Computed values

formula & space group & case & method & remark & binding-energy shift of the S 2p photoemission peak from its position in the defect-free material [eV] & initial-state S 2p binding-energy shift with respect to the pristine crystal [eV] & ΔE_B(S 2p) due to final-state effects (vs. the pristine host) [eV] \\
\hline
zincblende zinc sulphide & F-43m, cubic & S antisite on the Zn site (SZn), charge 0, atom: S with 3 S at 2.23 to 2.57 Å, part of the defect & r2SCAN ΔSCF & such values missed their lab check, which had only other elements & 1.11 & 1.41 & -0.30 \\